Computed values

aqueous-phase reaction SiH<sub>2</sub>(OH)-Si(GeH<sub>3</sub>)<sub>3</sub> + F⁻ (Si–Si cleavage, SiGe cluster model), explicit solvation by 3 further H2O, 1 mol dm⁻³ etchant, by an associative mechanism by LC-ωPBE-D3(BJ)/SMD//B3LYP-D4 (remark: this method missed its lab check) → ΔG‡ at 25 °C (maximum rise in G from the reactants or any prior minimum) 59.1 kJ mol⁻¹, log10 of the Eyring rate constant per bond (s⁻¹) at 25 °C and 1 M etchant 2.4
aqueous Sn-O scission with F⁻ as the etching species (Sn(OH)<sub>3</sub>-OSn(OH)<sub>3</sub> cluster for SnO<sub>2</sub>), 3 further explicit waters, etchant at 1 mol/L, a second alternative to the lowest path found, a path on which the metal first binds the new group by ωB97M-V/SMD//B3LYP-D4 (remark: this method missed its lab check; the metal has fewer neighbors than in many solids, so may react far more easily than its film; the metal may hold too few waters; ωB97M-V's barriers on metals are below measured ones; forms with a further bridge, which can be much lower, were left out) → ΔG‡ at 25 °C (maximum rise in G from the reactants or any prior minimum) 53.2 kJ mol⁻¹
ScF<sub>2</sub>(H<sub>2</sub>O)–OSc(OH)<sub>2</sub>(H<sub>2</sub>O) + H<sub>3</sub>O⁺(aq) (Sc–O acid hydrolysis, Sc<sub>2</sub>O<sub>3</sub> cluster model), 1 M etchant, +3 explicit H2O, hydrolytic cleavage by r²SCAN-D4/SMD//B3LYP-D4 (remark: this method missed its lab check; the metal has fewer neighbors than in many solids, so may react far more easily than its film; the metal may hold too few waters; ωB97M-V's barriers on metals are below measured ones; forms with a further bridge, which can be much lower, were left out) → ΔG‡ at 25 °C (maximum rise in G from the reactants or any prior minimum) 47.1 kJ mol⁻¹, log10 of the Eyring rate constant per bond (s⁻¹) at 25 °C and 1 M etchant 4.5
Si–O bond-breaking reaction of water with Si(OSiH<sub>3</sub>)F<sub>2</sub>-OSiH<sub>3</sub> (a cluster mimicking SiO<sub>2</sub>) promoted by H<sub>2</sub>PO<sub>4</sub>⁻(aq), explicit solvation by 3 further H2O, 1 mol dm⁻³ etchant, by an associative mechanism by PBE0-D3(BJ)/SMD//B3LYP-D4 (remark: this method missed its lab check) → ΔG‡ at 25 °C (maximum rise in G from the reactants or any prior minimum) 44.8 kJ mol⁻¹, log10 of the Eyring rate constant per bond (s⁻¹) at 25 °C and 1 M etchant 4.9
Si-O bond cleavage in Si(OH)<sub>3</sub>-OB(OH)<sub>2</sub> (a borosilicate glass cluster model) by HF with H<sub>3</sub>O⁺ in aqueous solution, explicit solvation by 3 extra waters, 1 molar etchant in preassociated form, associative channel, distinct from the lowest channel identified by r²SCAN-D4/SMD//B3LYP-D4 (remark: this method missed its lab check) → ΔG‡ at 25 °C (maximum rise in G from the reactants or any prior minimum) 54.0 kJ mol⁻¹
aqueous cleavage of the B-N bond of B(OH)2-NHBH2 (a cluster model of boron nitride) by water (helped by H3PO4), 3 additional explicit H₂O, etchant at 1 mol L⁻¹, alternative pathway (associative) rather than the lowest found by LC-ωPBE-D3(BJ)/SMD//B3LYP-D4 (remark: this method missed its lab check) → ΔG‡ at 25 °C (maximum rise in G from the reactants or any prior minimum) 81.3 kJ mol⁻¹
the aqueous cleavage of the Si-N bond of Si(NHSiH3)(OSiH3)(OH)-NHSiH3 (a cluster model of silicon oxynitride) by HF2⁻, 3 further explicit waters, etchant at 1 mol/L, an alternative to the lowest path found, associative path by ωB97M-V/C-PCM//B3LYP-D4 (remark: this method missed its lab check; ωB97M-V's Si-N barriers are far below those from measured etch rates) → ΔG‡ at 25 °C (maximum rise in G from the reactants or any prior minimum) 50.6 kJ mol⁻¹
the aqueous cleavage of the Si-Si bond of Si(SiH3)F2-SiH3 (a cluster model of silicon) by HF2⁻ with NH4⁺, 3 further explicit waters, etchant at 1 mol/L, its parts already together, associative path by LC-ωPBE-D3(BJ)/SMD//B3LYP-D4 (remark: this method missed its lab check; rough, as its top isn't a saddle; B3LYP-D4 and ωB97M-V disagree, so the saddle may be misplaced) → ΔG‡ at 25 °C (maximum rise in G from the reactants or any prior minimum) 85.4 kJ mol⁻¹, log10 of the reaction rate per bond in 1/s from the Eyring equation at 25 °C with the preassociated etchant complex at 1 M -2.2
aqueous cleavage of the Si-O bond of Si(OH)2F-OSiH3 (a cluster model of SiO2) by water (helped by acetic acid), explicit solvation by 3 further H2O, 1 mol dm⁻³ etchant, by an associative mechanism by ωB97M-V/SMD//B3LYP-D4 (remark: this method missed its lab check) → ΔG‡ at 25 °C (maximum rise in G from the reactants or any prior minimum) 52.9 kJ mol⁻¹, log10 of the Eyring rate constant per bond (s⁻¹) at 25 °C and 1 M etchant 3.5, log k<sub>2</sub> (Eyring, per bond, k<sub>2</sub> in M⁻¹ s⁻¹, 25 °C, infinite dilution) 3.5
neutral Si–N hydrolysis of Si(NH<sub>2</sub>)F<sub>2</sub>-N(SiH<sub>3</sub>)<sub>2</sub> (Si3N4 cluster model) in water, 3 additional explicit water molecules, pure water, associative mechanism by ωB97M-V/SMD//B3LYP-D4 (remark: this method missed its lab check; probably overstates the barrier, as another protonated group would leave first; ωB97M-V's Si-N barriers are far below those from measured etch rates) → ΔG‡ at 25 °C (maximum rise in G from the reactants or any prior minimum) 51.2 kJ mol⁻¹, base-10 logarithm of the per-bond Eyring rate (s⁻¹) in neat water at 25 °C 3.8
aqueous cleavage of the Si-Si bond of SiF-Si under the dimer of a nine-atom cage cut from Si(100) and capped with H (a cluster model of silicon) by F⁻, explicit solvation by 3 further H2O, 1 mol dm⁻³ etchant, by an associative mechanism by ωB97M-V/SMD//B3LYP-D4 (remark: this method missed its lab check; rough, as its top isn't a saddle) → ΔG‡ at 25 °C (maximum rise in G from the reactants or any prior minimum) 62.6 kJ mol⁻¹, log10 of the Eyring rate constant per bond (s⁻¹) at 25 °C and 1 M etchant 1.8, log k<sub>2</sub> (Eyring, per bond, k<sub>2</sub> in M⁻¹ s⁻¹, 25 °C, infinite dilution) 1.8
F⁻ attack on SiH(SiH<sub>3</sub>)<sub>2</sub>–H (molecular model of silicon) in water with rupture of the Si–H bond, explicit solvation by 4 further H2O, 1 mol dm⁻³ etchant, by an associative mechanism by PBE0-D3(BJ)/SMD//B3LYP-D4 (remark: this method missed its lab check) → ΔG‡ at 25 °C (maximum rise in G from the reactants or any prior minimum) 105.2 kJ mol⁻¹, log10 of the Eyring rate constant per bond (s⁻¹) at 25 °C and 1 M etchant -5.6
the aqueous cleavage of the Si-Si bond of SiH3-SiH3 (a cluster model of silicon) by two HF, 3 further explicit waters, etchant at 1 mol/L, its parts already together, direct path with no adduct by LC-ωPBE-D3(BJ)/SMD//B3LYP-D4 (remark: this method missed its lab check) → ΔG‡ at 25 °C (maximum rise in G from the reactants or any prior minimum) 132.3 kJ mol⁻¹, log10 of the reaction rate per bond in 1/s from the Eyring equation at 25 °C with the preassociated etchant complex at 1 M -10.4
breaking in water of the indium–oxygen bond of In(OH)<sub>2</sub>(H<sub>2</sub>O)-OIn(OH)<sub>2</sub>(H<sub>2</sub>O), a cluster mimicking In<sub>2</sub>O<sub>3</sub>, by NH<sub>2</sub>OH binding through its own oxygen, with 3 more explicit water molecules and 1 mol dm⁻³ etchant, entering group attaches to the metal first, not the most favourable route found by ωB97M-V/SMD//B3LYP-D4 (remark: this method missed its lab check; the metal has fewer neighbors than in many solids, so may react far more easily than its film; the metal may hold too few waters; ωB97M-V's barriers on metals are below measured ones; forms with a further bridge, which can be much lower, were left out) → ΔG‡ at 25 °C (maximum rise in G from the reactants or any prior minimum) 52.6 kJ mol⁻¹
silicon–carbon bond cleavage by the F⁻ ion in water for SiC or SiCO modeled as the cluster Si(OH)<sub>3</sub>-CH<sub>2</sub>SiH<sub>3</sub>, explicit solvation by 6 further H2O, 1 mol dm⁻³ etchant, by an associative mechanism by ωB97M-V/SMD//B3LYP-D4 (remark: this method missed its lab check) → ΔG‡ at 25 °C (maximum rise in G from the reactants or any prior minimum) 132.1 kJ mol⁻¹, log10 of the Eyring rate constant per bond (s⁻¹) at 25 °C and 1 M etchant -10.4, log k<sub>2</sub> (Eyring, per bond, k<sub>2</sub> in M⁻¹ s⁻¹, 25 °C, infinite dilution) -9.9
the aqueous cleavage of the Si-N bond of Si(NH2)2F-NHSiH3 (a cluster model of silicon nitride) by acid hydrolysis with H3O⁺, 1 further explicit water, etchant at 1 mol/L, associative path by ωB97M-V/C-PCM//B3LYP-D4 (remark: this method missed its lab check; probably overstates the barrier, as another protonated group would leave first; with so few waters the separated reactants lie too high, so the etchant seems too reactive; ωB97M-V's Si-N barriers are far below those from measured etch rates) → ΔG‡ at 25 °C (maximum rise in G from the reactants or any prior minimum) 74.7 kJ mol⁻¹, log10 of the Eyring rate constant per bond (s⁻¹) at 25 °C and 1 M etchant -0.3
the aqueous cleavage of the Si-F bond of Si(SiH3)3-F (a cluster model of silicon after a halogen's etch) by H3PO4, 3 further explicit waters, etchant at 1 mol/L, associative path by LC-ωPBE-D3(BJ)/SMD//B3LYP-D4 (remark: this method missed its lab check) → ΔG‡ at 25 °C (maximum rise in G from the reactants or any prior minimum) 57.4 kJ mol⁻¹, log10 of the Eyring rate constant per bond (s⁻¹) at 25 °C and 1 M etchant 2.7
the aqueous cleavage of the Si-N bond of Si(OH)3-N(CH3)2 (a cluster model of SiCN) by water, 3 further explicit waters, in pure water, associative path by ωB97M-V/C-PCM//B3LYP-D4 (remark: this method missed its lab check; ωB97M-V's Si-N barriers are far below those from measured etch rates) → ΔG‡ at 25 °C (maximum rise in G from the reactants or any prior minimum) 45.4 kJ mol⁻¹, base-10 logarithm of the per-bond Eyring rate (s⁻¹) in neat water at 25 °C 4.8
H<sub>3</sub>PO<sub>4</sub>-induced Y–O bond scission in Y(OH)<sub>2</sub>(H<sub>2</sub>O)-OSi(OH)<sub>3</sub> (a cluster representing yttrium silicate) in water, 3 additional explicit water molecules, 1 M etchant, pathway in which the metal first binds the incoming group by LC-ωPBE-D3(BJ)/SMD//B3LYP-D4 (remark: this method missed its lab check; rough, as its top isn't a saddle; the metal has fewer neighbors than in many solids, so may react far more easily than its film; the metal may hold too few waters; ωB97M-V's barriers on metals are below measured ones; forms with a further bridge, which can be much lower, were left out) → Gibbs free energy barrier at 25 °C (largest rise from the reactants or any preceding minimum, including off-path minima) 44.6 kJ mol⁻¹, log10 of the Eyring rate constant per bond (s⁻¹) at 25 °C and 1 M etchant 5.0
the aqueous cleavage of the Si-H bond of Si(AsH2)(SiH3)(OH)-H (a cluster model of silicon with arsenic) by HF, 3 further explicit waters, etchant at 1 mol/L, associative path by ωB97M-V/C-PCM//B3LYP-D4 (remark: this method missed its lab check) → ΔG‡ at 25 °C (maximum rise in G from the reactants or any prior minimum) 71.0 kJ mol⁻¹, log10 of the Eyring rate constant per bond (s⁻¹) at 25 °C and 1 M etchant 0.4
Si–N bond cleavage in the silicon nitride cluster model Si(NH<sub>2</sub>)<sub>2</sub>F-NHSiH<sub>3</sub> by two HF molecules in aqueous solution, associative route in 1 M pre-associated etchant with 3 extra explicit solvent waters by LC-ωPBE-D3(BJ)/SMD//B3LYP-D4 (remark: this method missed its lab check; probably overstates the barrier, as another protonated group would leave first; ωB97M-V's Si-N barriers are far below those from measured etch rates) → ΔG‡ at 25 °C (maximum rise in G from the reactants or any prior minimum) 58.6 kJ mol⁻¹, log10 of the reaction rate per bond in 1/s from the Eyring equation at 25 °C with the preassociated etchant complex at 1 M 2.5
cleavage of the Ga–O bond by aqueous OH⁻ in the Ga(OH)<sub>2</sub>(H<sub>2</sub>O)-OGa(OH)<sub>2</sub>(H<sub>2</sub>O) cluster model of Ga<sub>2</sub>O<sub>3</sub>, 1 M etchant, +3 explicit H2O, hydrolytic cleavage by r²SCAN-D4/SMD//B3LYP-D4 (remark: this method missed its lab check; the metal has fewer neighbors than in many solids, so may react far more easily than its film; the metal may hold too few waters; ωB97M-V's barriers on metals are below measured ones; forms with a further bridge, which can be much lower, were left out) → ΔG‡ at 25 °C (maximum rise in G from the reactants or any prior minimum) 25.9 kJ mol⁻¹, log10 of the Eyring rate constant per bond (s⁻¹) at 25 °C and 1 M etchant 8.2
the aqueous cleavage of the Ge-H bond of Ge(SiH3)2F-H (a cluster model of SiGe) by F⁻, 3 further explicit waters, etchant at 1 mol/L, an alternative to the lowest path found, associative path by LC-ωPBE-D3(BJ)/SMD//B3LYP-D4 (remark: this method missed its lab check; rough, as a constrained structure stands in for a saddle; ωB97M-V's barriers for Ge and SiGe are far above those from measured etch rates) → ΔG‡ at 25 °C (maximum rise in G from the reactants or any prior minimum) 162.0 kJ mol⁻¹
aqueous cleavage of the Hf-O bond of Hf(OH)3-OSi(OH)3 (a cluster model of a silicate of Hf) by acid hydrolysis with H3O⁺, 1 M etchant, +3 explicit H2O, hydrolytic cleavage by LC-ωPBE-D3(BJ)/SMD//B3LYP-D4 (remark: this method missed its lab check; the metal has fewer neighbors than in many solids, so may react far more easily than its film; the metal may hold too few waters; ωB97M-V's barriers on metals are below measured ones; forms with a further bridge, which can be much lower, were left out) → ΔG‡ at 25 °C (maximum rise in G from the reactants or any prior minimum) 62.8 kJ mol⁻¹, log10 of the Eyring rate constant per bond (s⁻¹) at 25 °C and 1 M etchant 1.8